Calculated properties

compound  space group  system  theory  remark  result
amorphous mixed oxide of indium, gallium and zinc in the atomic proportions 1:3:6  -  O atom (bonded to 2 Ga and 1 Zn; 3.45 Å from the defect) at an O vacancy (charge +2; the missing O was bonded to 1 In and 3 Zn; nearest metals Zn at 2.2 Å, Zn at 2.2 Å, Zn at 2.3 Å, In at 2.4 Å and Zn at 3.0 Å)  LAK on r²SCAN geometries  such values missed their lab check; a learned potential made the glass; includes a lasting rearrangement of the glass; the sign means little, as η is near 1  ¹⁷O NMR quadrupolar coupling parameter C_Q 5.01 MHz
TiAl3  I4/mmm  Bi on Al's site, the lowest of the inequivalent sites  PBEsol on r²SCAN geometries  not checked against measurements  Bi impurity formation energy, referenced to bulk Bi and bulk Al 1.11 eV